Calculations on an ordered monolayer of the sulfonic acid C6H6O3S (R-SO3H → RSO3* + H*, R = phenyl, H* on a surface anion) on unpassivated (0001) face of hexagonal La₂O₃ (molecules packed at 3.74 per nm², 2 to a cell) with r2SCAN+rVV10 on rev-vdW-DF2 geometries (remark: this kind of calculation missed its lab check; such changes were mostly too negative; includes a rearrangement of the surface) yield a change in work function on coating (the step in the vacuum level, with no band bending) of -0.97 eV.
Calculations on HfO₂:Al (Pca2₁, 12.5% cation-site substitution, 3.12% of O sites vacant for charge balance) ((111) thin film, in-plane biaxial strain -2%, one Hf₂₈Al₄O₆₂ quasirandom supercell, homogeneous ferroelectric switching along the Pbcm path in which O²⁻ penetrates the cation planes) with r2SCAN meta-GGA (remark: the same calculation in r2SCAN+rVV10 missed its lab check; a more distorted form of the stress-free polar phase is lower; real films switch at far lower fields) yield an intrinsic coercive field from the path's steepest slope (forward) of 19.2 MV/cm and an intrinsic coercive field from the path's steepest slope (backward) of 18.3 MV/cm.
With PBEsol on HSE06 geometries, we obtain for the (Al_{Ga}–Cd_{Ga}) defect complex in GaN (charge 0, spin 1/2, about Cs symmetry, nucleus: Ga with 4 N at 1.92 to 1.96 Å, 5.16 Å from the atom with the most spin, mean of 2 alike) a quadrupole coupling eQVzz/h of ⁶⁹Ga of -7.28 MHz and a net spin on the atom (in its Voronoi cell) of 0.003 electrons.
Calculations on the etch step (*NH)2(*O)SiF + HF(g) → (*NH)2SiF2 + *OH (HF breaking the Si-O back bond, with a neighbouring group of the surface as the proton's relay) on amorphous Si₂N₂O with 1.7 × 10¹⁴ NH₂/cm², 3.4 × 10¹⁴ OH/cm² and 3.4 × 10¹⁴ NH/cm² (starting coordination of the Si site: 1 F at 1.59 Å + 1 O at 1.64 Å + 2 N at 1.69, 1.71 Å, scissile bond 1.64 Å, A_cell = 1.18 nm²) with HSE06-D3(BJ)//r2SCAN+rVV10 (remark: not checked against measurements; one patch of a glass that a learned potential made; one site of one small amorphous model; the surface is metastable, as it has a lower form) yield an adsorption energy before reaction (negative if bound) of -0.91 eV and a reaction energy (from the separated reactants to the product, at the best site found) of -0.71 eV.
With DD-r2SCAN, we obtain for Wᵢ in sapphire (Al₂O₃) (spin magnetic moments of 0 and 1 μB in charge states +6 and +5, respectively, metastable in charge state +5) (remark: the same atoms are lower as another defect; one charge is never the lowest (negative U); an unsure charge correction; such values missed their lab check) a vertical emission energy if radiative (electron capture at charge +6) of 7.86 eV and a vertical photoionization energy (hole release from charge +6) of 2.29 eV.
With RPBE, we obtain for O at the asymmetric 52.2° grain boundary (3 -4 0)/(2 -11 10) (Σ75) in CsCl-type NiAl (lowest arrangement found, 3.25 solute atoms per nm²) (remark: not checked against measurements; counted from an added atom in the bulk, though it's lower there on a host's site; a lower structure may exist; may depend on the cell's size) a segregation energy from an interstitial site in bulk NiAl (negative if bound) (mean per solute atom) of -2.46 eV.
With RPBE//rev-vdW-DF2, we obtain for the reaction CuI* + Zn* → ZnI* + Cu* on Cu(111) (remark: this method puts whole depositions too far uphill; an adsorbate has partly split) a reaction energy (each species adsorbed separately) of 0.09 eV.
With rev-vdW-DF2, we obtain for the reaction Hdmap* → dmap* + H* on Al-terminated Ni2Al3(10-11) (Hdmap: 1-dimethylamino-2-propanol, dmap: 1-dimethylamino-2-propoxide) (remark: this method missed its lab check) an activation barrier from the adsorbed reactant of 0.22 eV and an energy of the transition state relative to the gas-phase reactant of -1.13 eV.
With r2SCAN meta-GGA, we obtain for an O atom (bonded to 4 In; 2.77 Å from the defect) at an O vacancy (charge +2; the missing O was bonded to 3 In and 1 Zn; nearest metals In at 2.2 Å, In at 2.3 Å, Zn at 2.7 Å, In at 2.7 Å and In at 3.4 Å) in amorphous oxide of In and Zn in the atomic ratio 5:1 (remark: such values missed their lab check; a learned potential made the glass) a quadrupole coupling C_Q of ¹⁷O of -2.85 MHz and a field-gradient asymmetry η of 0.56.
Calculations on a single W adatom on two layers of pseudomorphic Cu on Ru(0001) with transition-state theory on r2SCAN+rVV10 (remark: not checked against measurements; the adatom is metastable, as it's lower once it enters or rearranges the surface; it's partly embedded in the top layer; functionals disagree on its spin; the added element's arrangement is assumed; the prefactor is assumed, and may be tenfold off) yield a rate per path of hopping in the easiest direction (25 °C) of 7.8e+06 s⁻¹, a rate per path of hopping in the easiest direction (100 °C) of 1.5e+08 s⁻¹, a rate per path of hopping in the easiest direction (250 °C) of 4.7e+09 s⁻¹ and a rate per path of hopping in the easiest direction (400 °C) of 3.4e+10 s⁻¹.
Calculations on Ta at the coincidence interface of Cu(001) with TiN(001) (one solute atom per 0.83 nm², matched at 13:9 surface cells, rotated by 33.7°, TiN strained by 1.5% and 1.5%) with r2SCAN meta-GGA (remark: this method missed its lab check; an idealized interface, with no sites tried inside the TiN) yield a Rice-Wang change in the work of separation per solute atom (negative if embrittling) (solute on the TiN fracture surface) of 4.36 eV and a change in the work of separation per area (solute on the TiN fracture surface) of 0.84 J/m².
With RPBE on rescaled r2SCAN geometries, we obtain for diffusion of interstitial fluorine in hexagonal Ti₂AlN in P6₃/mmc, hexagonal (remark: not checked against measurements) a migration barrier for diffusion in three dimensions (without zero-point energy) of 4.91 eV and a migration barrier for diffusion in three dimensions (with zero-point energy from r2SCAN) of 4.93 eV.